First-principles data

crystal & symmetry & system & method & remark & result & measured \\
\hline
B2 OsSi & - & [110]–[001] shear strain: +3% & PBEsol & without LO-TO splitting & top optical phonon 286 cm-1 & - \\
Pt1 Sn1 Te4 & P2/m, No. 10 & ε_[010] = -2.4%, uniaxial & PBEsol & - & volume 26.8 Å³/atom & - \\
Li2ClF & P4/mmm & - & PBE+D3(BJ) & - & volume 12.6 Å³/atom & - \\
ordered Si$_{0.5}$Ge$_{0.5}$ & Cm, No. 8 & - & GFN1-xTB (tight binding) & - & shear modulus (Hill average) 37.84 GPa; Young's modulus (Hill average) 97.54 GPa & - \\
Al1 B5 N6 & Cm, No. 8 & - & GFN1-xTB (tight binding) & doubtful & hole mass (harmonic mean over directions) 2.195 m_e & - \\
C5 Si3 & P-43m, No. 215 & -2.25% isotropic strain within the (001) plane & Tersoff (force field) & - & volume 8.9 Å³/atom & - \\
Fe1 Pt1 & Pm-3m, No. 221 & - & WC & not the ground state & calculated band gap 0.00 eV & Fe1 Pt1 (P4/mmm): band gap 0 eV (metallic, no gap) \\
δ-TiN & - & - & PW91 & - & density of states within about 0.2 eV of the Fermi level 0.410 states/eV per atom; mean Fermi velocity 7.209 10⁵ m/s & - \\